Simulation summary

crystal  space group  case  theory  remark  result
La6BiAs4  Cmcm, no. 63  -  r2SCAN+rVV10  -  formation energy -1.6 eV per atom
SrCuIrO5  C2/c, no. 15  Mössbauer signal from 193Ir nuclei  r2SCAN  -  quadrupole splitting (Ir) 1.73 mm/s; field gradient Vzz (Ir) 10.6 ×10²¹ V/m²; field gradient's asymmetry (Ir) 0.60
Sr2Pt2Zn  C2/c, no. 15  -  r2SCAN  -  field gradient Vzz (Pt) -32.8 ×10²¹ V/m²; field gradient's asymmetry (Pt) 0.80
ordered ZnSe0.8S0.2  P3m1, no. 156  electrons in the conduction band  r2SCAN+SOC  -  highest power factor over relaxation time (300 K) 1.5 ×10¹⁰ W/(m K² s); highest power factor over relaxation time (600 K) 3.5 ×10¹⁰ W/(m K² s); highest power factor over relaxation time (900 K) 5.9 ×10¹⁰ W/(m K² s)
CaZnP14  Pnma, no. 62  -  r2SCAN  -  energy above hull 4 meV/atom
ErAu/β-Ga2O3 (100) Schottky junction  -  -  r2SCAN with HSE06 band edges  this method failed its lab check; 4f levels left out  electron barrier 0.07 eV
RbLaW2O8  C2/m, no. 12  W-on-La antisite  r2SCAN with HSE06 band edges  -  transition level above valence band (+3/+2) 3.06 eV; transition level below conduction band (+3/+2) 2.14 eV; transition level above valence band (+2/+1) 3.49 eV; transition level below conduction band (+2/+1) 1.71 eV; transition level above valence band (+1/0) 3.95 eV; transition level below conduction band (+1/0) 1.25 eV
PdCuAu2  P4/mmm  -  r2SCAN  -  field gradient Vzz (Au) -8.76 ×10²¹ V/m²; field gradient's asymmetry (Au) 0.60; quadrupole coupling size (Au) 116 MHz; highest NQR line (Au) 61.3 MHz
alpha-ThCl4  -  electrons in the conduction band  HSE06+SOC  The electrons are so heavy that they may hop rather than move in bands, which the calculation assumes  highest power factor over relaxation time (300 K) 11 ×10¹⁰ W/(m K² s); highest power factor over relaxation time (600 K) 9.9 ×10¹⁰ W/(m K² s); highest power factor over relaxation time (900 K) 8.5 ×10¹⁰ W/(m K² s)
Lu3Si5/N-terminated diamond (100) Schottky junction  -  -  r2SCAN  -  interface energy 1.89 J/m²
La4Ir  Cmce, no. 64  Mössbauer signal from 193Ir nuclei  r2SCAN  -  quadrupole splitting (Ir) 0.99 mm/s; field gradient Vzz (Ir) 6.13 ×10²¹ V/m²; field gradient's asymmetry (Ir) 0.50
Ag2GaAlS4  I-4  -  r2SCAN  -  hole polaron mass 1.6 m_e
Sr6RhAu2N  P21/c, no. 14  -  r2SCAN  -  field gradient Vzz (Au) 8.89 ×10²¹ V/m²; field gradient's asymmetry (Au) 0.73; quadrupole coupling size (Au) 118 MHz; highest NQR line (Au) 63.7 MHz
Zr11Co4Al9  Cmmm, no. 65  -  r2SCAN  -  best other order less best altermagnet 1.7 meV per magnetic atom
Pm-3m K3AuO(100) on I-42m Cu2ZnGeS4(001)  -  -  r2SCAN+rVV10 with HSE06 band edges  -  valence offset (film less substrate) -0.48 eV; conduction offset (film less substrate) -0.74 eV
FrCoO2  Cmcm, no. 63  -  r2SCAN+SOC  -  magnetic anisotropy constant 0.048 MJ/m³; magnetic anisotropy energy 0.028 meV per magnetic atom